First-principles data

compound; case; theory; remark; reaction energy (electronic) [eV]; Gibbs reaction energy at 200 °C, all gases at 1 bar each [eV]; Gibbs reaction energy at 300 °C, all gases at 1 bar each [eV]; Gibbs reaction energy at 400 °C, all gases at 1 bar each [eV]
the reaction 1/2 [RuF5]2(g) + 5 Al(CH3)3(g) → Ru(s) + 5 Al(CH3)2F(g) + 5 CH3(g); -; rev-vdW-DF2; this method missed its lab check, putting depositions too far uphill; -1.70; -5.33; -5.99; -6.65
net ALD reaction Ni(CO)₄(g) + 4 SiH₃Cl(g) → NiSi₂(s) + 6 H₂(g) + 4 CO(g) + 2 SiCl₂(g); -; r2SCAN+rVV10//rev-vdW-DF2; this method missed its lab check, putting depositions too far uphill; 4.86; 0.27; -0.59; -1.45
reaction Ir(MeCp)(chd)(g) + 63/2 O3(g) → Ir(s) + 12 CO2(g) + 63/2 O2(g) + 15/2 H2O(g); chd: 1,3-cyclohexadiene; rev-vdW-DF2; this method missed its lab check, putting depositions too far uphill; -107.52; -119.84; -122.52; -125.14
reaction 4/3 RuAl(s) + RuCl4(g) → 4/3 AlCl3(s) + 7/3 Ru(s); -; rev-vdW-DF2; this method missed its lab check, putting depositions too far uphill; -5.93; -4.76; -4.53; -4.30
the reaction 5/2 [Al(N(CH3)2)3]2(g) + TaBr5(g) → Ta(s) + 5 Al(N(CH3)2)2Br(g) + 5 CH3NCH2(g) + 5/2 H2(g); -; r2SCAN+rVV10//rev-vdW-DF2; this method missed its lab check, putting depositions too far uphill; 11.46; 2.97; 1.43; -0.13
Mo(CH₂CHCH₂)₄ (g) + 6 N₂H₄ (g) = Mo (s) + 12 HCN (g) + 16 H₂ (g); -; optB88-vdW//rev-vdW-DF2; this method missed its lab check, putting depositions too far uphill; 12.63; -5.71; -8.65; -11.64
reaction RhH(PF3)4(g) + Al(N(CH3)2)3(g) → RhAl(s) + 4 PF3(g) + 3 CH3NCH2(g) + 2 H2(g); -; r2SCAN+rVV10//rev-vdW-DF2; this method missed its lab check, putting depositions too far uphill; 5.22; -0.61; -1.66; -2.70
the reaction Ti(N(CH3)2)2Cl2(g) + 15/4 [AlH(CH3)2]2(g) → Al3Ti(s) + 2 Al(N(CH3)2)(CH3)2(g) + 2 Al(CH3)2Cl(g) + 1/2 AlH2(CH3)(g) + 13/2 CH4(g); -; optB88-vdW//rev-vdW-DF2; this method missed its lab check, putting depositions too far uphill; -1.77; -5.00; -5.73; -6.43
NbBr₅(g) + 13/2 SiH₃Cl(g) → NbSi₂(s) + 5/4 SiBr₄(g) + 13/4 SiH₂Cl₂(g) + 13/2 H₂(g); -; optB88-vdW//rev-vdW-DF2; this method missed its lab check, putting depositions too far uphill; -1.71; -3.36; -3.66; -3.98
reaction Ti(N(CH3)2)2Cl2(g) + 3 SiH4(g) → TiSi2(s) + 2 CH3NCH2(g) + SiCl2(g) + 7 H2(g); -; r2SCAN+rVV10//rev-vdW-DF2; this method missed its lab check, putting depositions too far uphill; 4.72; 0.68; -0.04; -0.77
reaction Ni(dmap)2(g) + SiH3N(CH3)2(g) → NiSi(s) + 2 CH3N(CH3)CH2C(CH3)O(g) + CH3NCH2(g) + 3 H2(g); dmap: 1-dimethylamino-2-propoxide; RPBE//rev-vdW-DF2; this method missed its lab check, putting depositions too far uphill; 0.42; -3.18; -3.81; -4.45
reaction 1/2 [RhCl(PF3)2]2(g) + 1/6 B2H6(g) → Rh(s) + 1/3 BCl3(g) + 2 PF3(g) + 1/2 H2(g); -; optB88-vdW//rev-vdW-DF2; this method missed its lab check, putting depositions too far uphill; 0.64; -1.14; -1.47; -1.79